First-principles data

Within rev-vdW-DF2, the band of the O-H stretch of OH bonded to two Al (the higher in wavenumber of 2 such; one mode per cell) on amorphous Al₂O₃ with 7.2 OH/nm² (cell area 1.1 nm²) (remark: one small patch, and a learned potential made the glass) is found to have a d_avg of the bonds involved in the stretching mode of 0.968 Å.

The band of the Si-O stretch of OH bonded to Hf and Si (one mode per cell) at the reacting site after the step Hf-O-H* + AlMe3 → Hf-O-AlMe2* + CH4 (earlier: HfCl4 binds at O-H and loses Cl as HCl, then H2O replaces the grafted group's Cl with OH, releasing HCl (three times)) on hydroxylated α-cristobalite SiO₂(101) (single silanols, 4.9 OH/nm²) (cell area 1.6 nm²) was studied in r2SCAN+rVV10 (remark: the product may have lower forms), where its d_avg of the bonds involved in the stretching mode equals 1.685 Å and its interatomic force constant along the bond axis, from the Cartesian Hessian equals 17.7 eV/Å².

Within rev-vdW-DF2, the band of the antisymmetric Ru-O stretch of O bonded to three Ru (2 modes per cell) at the reacting site after the step OMe* → O* + CH3* (earlier: OMe is adsorbed alone) on bare Ru(0001) surface (cell area 1.0 nm²) (remark: the product may have lower forms) is found to have a d_avg of the bonds involved in the stretching mode of 2.001 Å.

Within rev-vdW-DF2, the band of the C-C stretch of CH3 bonded to C (mixed with the rock of CH3 bonded to C; the highest in wavenumber of 3 such; one mode per cell) at the reacting site after the step Si-H* + Hf(NEtMe)4 → Si-Hf(NEtMe)3* + HNEtMe on Si(100)-(2×1), with one H on each dimer atom (1.2 nm² cell) (remark: the product may have lower forms) is found to have a d_avg of the bonds involved in the stretching mode of 1.531 Å.

Within r2SCAN+rVV10, the band of the Ga-O stretch of O bonded to Ga, In and Sn (mixed with the Sn-O stretch of O bonded to Ga, In and Sn; one mode per cell) at the reacting site before the step O-SnMe3* + H2O → O-SnMe2(OH)* + CH4 (earlier: SnMe4 binds at O-H and loses Me as CH4) on amorphous InGaZnO4 with 6.9 OH per nm² (1.2 nm² cell) (remark: one small patch, and a learned potential made the glass) is found to have a d_avg of the bonds involved in the stretching mode of 1.854 Å, an interatomic force constant along the bond axis, from the Cartesian Hessian of 12.3 eV/Å² and a contrib. of named motion to band of 42 %.

The band of the Mo-O stretch of O bonded to Mo (one mode per cell) at the reacting site after the step MoO2Cl2 → MoO2Cl* + Cl* on clean p(2×2)-reconstructed Ge(100) surface with asymmetric dimers (cell area 1.3 nm²) was studied in rev-vdW-DF2 (remark: the product may have lower forms), where its d_avg of the bonds involved in the stretching mode equals 1.697 Å.

Within DFT-PBEsol, the band of the antisymmetric Hf-O stretch of OH bonded to two Hf (3 modes per cell) at the reacting site after the step O-H* + HfCl4 → O-HfCl3* + HCl on hydroxylated monoclinic HfO₂(001) (bridging OH density 7.6 nm⁻²) (cell area 1.1 nm²) (remark: the product may have lower forms) is found to have a d_avg of the bonds involved in the stretching mode of 2.118 Å.

The band of the C-C stretch of C bonded to three C and Ru (mixed with the antisymmetric deformation of CH3 bonded to C; one mode per cell) at the reacting site after the step Ru(dmbd)(CO)3 → Ru(dmbd)(CO)2* + CO (dmbd = 2,3-dimethylbutadiene) on (0001) face of beta-Si₃N₄ carrying 6.0 NH₂ sites and 6.0 NH sites per nm² (cell area 1.5 nm²) was studied in rev-vdW-DF2 (remark: the product may have lower forms), where its d_avg of the bonds involved in the stretching mode equals 1.424 Å.

The band of the C-H stretch of CH3 bonded to C (the higher in wavenumber of 2 such; 2 modes per cell) at the reacting site after the step SiH3(NiPr2) → SiH3* + NiPr2* on bare Mo(110) (1.1 nm² cell) was studied in DFT-PBEsol (remark: the product may have lower forms), where its d_avg of the bonds involved in the stretching mode equals 1.104 Å.

The band of the Mo-Cl stretch of Cl bonded to Mo (one mode per cell) at the reacting site after the step MoO2Cl2 → MoO2Cl* + Cl* on bare Ir(111) surface (cell area 1.0 nm²) was studied in DFT-PBEsol (remark: the product may have lower forms), where its d_avg of the bonds involved in the stretching mode equals 2.246 Å.

Within DFT-PBEsol, the band of the symmetric N-H stretch of weakly hydrogen-bonded NH2 bonded to Ga (2 modes per cell) at the reacting site before the step N-H* + SiMe3(NMe2) → N-SiMe3* + HNMe2 on GaN(10-10), with one NH2 on each top Ga and one H on each top N (1.0 nm² cell) is found to have a d_avg of the bonds involved in the stretching mode of 1.032 Å.

The band of the Zn-C stretch of CH2 bonded to C and Zn (one mode per cell) at the reacting site after the step ZnEt2 → ZnEt* + Et* on bare Rh(111) surface (cell area 1.0 nm²) was studied in rev-vdW-DF2 (remark: the product may have lower forms), where its d_avg of the bonds involved in the stretching mode equals 1.976 Å.

Within r2SCAN+rVV10, the band of the O-H stretch of weakly hydrogen-bonded OH bonded to three La (the higher in wavenumber of 2 such; one mode per cell) at the reacting site before the step O-H* + O-HfCl3* → (O)2HfCl2* + HCl (earlier: HfCl4 binds at O-H and loses Cl as HCl) on hydroxyl-terminated hexagonal La₂O₃(0001) with a surface OH density of 10.0 nm⁻² (cell area 1.2 nm²) (remark: one of several forms of this termination) is found to have a d_avg of the bonds involved in the stretching mode of 0.964 Å, an interatomic force constant along the bond axis, from the Cartesian Hessian of 48.5 eV/Å² and a H-bond length d(H···Cl) of 2.48 Å.